Calculated properties

C4H9Cl2F3O3PSeSb (space group P21/c, monoclinic), constrained to the C4H9Cl2F3O3PSSb lattice
functional: r2SCAN+D3(BJ)
remark: doubtful: two programs disagree under rVV10
effective mass of electrons: 2.05 m_e

HgI (space group I4/mmm, tetragonal)
functional: r2SCAN+D3(BJ)
effective mass of electrons: 0.21 m_e

HgKN3O6 (space group R3, rhombohedral)
functional: LDA
effective mass of electrons: 0.52 m_e

Ga2AuAgS4 (space group P2221, orthorhombic)
functional: LDA
effective mass of electrons: 0.09 m_e

Tl3KI4 (space group Cmmm, orthorhombic)
functional: LDA
remark: doubtful
effective mass of electrons: 0.27 m_e

C28H24N2O4S4 (space group P-1, triclinic), under 1 GPa
functional: optB88-vdW
effective mass of electrons: 1.91 m_e

Na2BaSiSe4 (space group I-42m)
functional: WC
remark: doubtful
effective mass of electrons: 0.22 m_e

MgZn4O5 (space group Immm), +1% biaxial strain in the (001) plane
functional: r²SCAN
effective mass of electrons: 0.24 m_e

AlAg2NaF6 (space group Fm-3m, cubic), under 3 GPa
functional: PBEsol
effective mass of electrons: 0.45 m_e

SrCu2O2 (space group I41/amd), -1% biaxial strain in the (100) plane
functional: PBEsol
effective mass of electrons: 0.33 m_e

CaI2 (space group Pnma, orthorhombic)
functional: PBEsol
effective mass of electrons: 0.74 m_e

BaAl2Zr2O8 (space group P-3)
functional: HSEsol
effective mass of electrons: 0.53 m_e

C2N2Te (space group Cmce, orthorhombic)
functional: r2SCAN+D4
effective mass of electrons: 1.38 m_e

C6H2B2Cl2O4 (space group P-1, triclinic), under 2 GPa
functional: TASK
remark: doubtful
effective mass of electrons: 2.01 m_e

CAsF5N2OSe2 (space group P21/c, monoclinic), constrained to the CAsF5N2OS2 lattice
functional: N12
effective mass of electrons: 4.74 m_e

Cs2GeClBr3 (space group Immm, orthorhombic), (001) plane strained biaxially by -1%
functional: r²SCAN
effective mass of electrons: 0.18 m_e

AuS2Cl (space group C2221, orthorhombic), uniaxial [100] strain of +1%
functional: PBEsol+D3
effective mass of electrons: 0.44 m_e

Sr4PBiS (space group I4mm, tetragonal), under 2 GPa
functional: PBEsol
effective mass of electrons: 0.10 m_e

LuLaO3 (space group P3m1, trigonal), (11-20) plane strained biaxially by -0.8%
functional: vdW-DF-C09
effective mass of electrons: 1.12 m_e

NaClF (space group I4/mmm, tetragonal), (110) plane strained biaxially by +0.8%
functional: PBEsol+D3(BJ)
effective mass of electrons: 1.01 m_e

YHCl2 (space group P63/mmc, hexagonal), +1% [1-100] uniaxial strain, lateral dimensions fixed
functional: LDA
effective mass of electrons: 0.73 m_e

Pb6SSe4Te (space group P3m1, trigonal)
functional: PBEsol
remark: doubtful: the gap is so narrow that the bands may be inverted
effective mass of electrons: 0.11 m_e

SnRb2H5F (space group I4mm, tetragonal), +2.25% [100] uniaxial strain, lateral dimensions fixed
functional: PBEsol
effective mass of electrons: 0.51 m_e

NiPt2Zr3Si3 (space group Imm2, orthorhombic)
functional: PBEsol
effective mass of electrons: 0.95 m_e

AuCu3S2 (space group R32, rhombohedral), uniaxial [0001] strain of +1.5%
functional: r²SCAN
effective mass of electrons: 0.61 m_e

cubic perovskite TiBaO3, (001) plane strained biaxially by -2.4%
functional: LDA
effective mass of electrons: 0.55 m_e
experimental value: unstrained TiBaO3 (phase not stated): electron mass 10 m_e (smallest effective mass, slightly oxygen-deficient)

Ca3CdNb2O9 (space group P-3m1)
functional: AM05
effective mass of electrons: 0.73 m_e

urea phase IV (CH4N2O), under 0.5 GPa
functional: HSE06+D3(BJ)
effective mass of electrons: 1.01 m_e

WBa3O6 (space group Fm-3m, cubic), under 5 GPa
functional: HSE06
effective mass of electrons: 0.63 m_e

C2Cl4N3P (space group Cmcm, orthorhombic), under 1.5 GPa
functional: MS0
remark: doubtful
effective mass of electrons: 3.44 m_e

Al2Ag2STe3 (space group Pc, monoclinic), P1 atomic arrangement with 42% mixed pairs
functional: r²SCAN
effective mass of electrons: 0.18 m_e

MgSnPBi (space group I212121, orthorhombic)
functional: HSE06
effective mass of electrons: 0.06 m_e